Relaxed structures from a DFT study of the gas-phase abstraction Al(CH3CH(CH3)O)(CH3)2 + H → Al(CH3CH(CH3)O)(CH2)(CH3) + H2

They can include metastable forms and fragments. Learned potentials proposed many of the starting structures.

The reactants' complex (1 Al, 5 C, 14 H and 1 O atoms, doublet), relaxed in ωB97X-D3(BJ):
21
pbc="F F F"
Al 0.825 1.131 0.49
C 1.777 2.496 -0.526
H 1.917 2.201 -1.579
H 1.206 3.441 -0.528
H 2.769 2.719 -0.098
C 2.48 -0.657 0.29
H 1.948 -1.421 0.864
H 2.449 -0.708 -0.801
H 3.303 -0.123 0.772
C -2.715 -0.112 0.256
H -2.743 0.796 0.879
H -3.041 0.159 -0.761
H -3.428 -0.841 0.672
C -1.301 -0.686 0.214
H -1 -0.935 1.253
C -1.227 -1.959 -0.626
H -0.201 -2.357 -0.639
H -1.897 -2.738 -0.228
H -1.521 -1.74 -1.665
O -0.415 0.278 -0.323
H 0.816 1.056 2.086
